First-principles data

Formula, Space group, Theory, Formation energy per atom [eV/atom]
Ir1 Rh2 V1, Ama2, DFT-r2SCAN, -0.5